Simulation summary

## lithium orthothiosilicate (Pnma)
r²SCAN results
crystallographic density D_x: 1.86 g/cm3
energy above the convex hull of competing phases: -32 meV/atom
atomisation energy per atom: 3.87 eV/atom
expt.: density 1.864 g/cm³ (orthorhombic, calculated from X-ray cell)

## GdNiGa (P-62m)
r²SCAN results
cell volume per atom: 18.0 Å³/atom

## SrAgGe (R32)
r²SCAN results
crystallographic density D_x: 6.02 g/cm3
atomisation energy per atom: 3.34 eV/atom
DOS at E_F: 0.30 per eV per atom

## Zn₄TlAs₃ (P4/mmm)
r²SCAN+rVV10 results
crystallographic density D_x: 6.82 g/cm3
energy above the convex hull of competing phases: 15 meV/atom
atomisation energy per atom: 2.45 eV/atom

## FeCrWO₆ (Cmmm)
PBE results
E_form: -1.83 eV/atom

## YNbN₂I₂ (C2/m)
r²SCAN+D4 results
cell volume per atom: 25.3 Å³/atom

## strontium sulphate (Pmn2₁)
r²SCAN+rVV10 results
magnetization M: 0.00 μ_B/atom

## TlBiCu₂O₄ (Imm2)
r²SCAN+rVV10 results
E_form: -0.91 eV/atom